Computed values

rev-vdW-DF2 run on Hf(NH)I₃* on Hf/N-terminated HfN(100) (remark: the program warned about an electronic state) finished: N-H bond length of the adsorbed species = 1.02 Å
rev-vdW-DF2 run on Mo(NH₂)(HF)F on β-Mo₂N(001) with both Mo and N atoms in the terminating layer finished: N-H bond length of the adsorbed species = 1.03 Å
rev-vdW-DF2 run on Ti(NH2)F adsorbed on N/Ti-terminated TiN(100) finished: N-H bond length of the adsorbed species = 1.02 Å
rev-vdW-DF2 run on CH₃C(N)NH* on Al/Co-terminated CoAl(110) finished: N-H bond length of the adsorbed species = 1.03 Å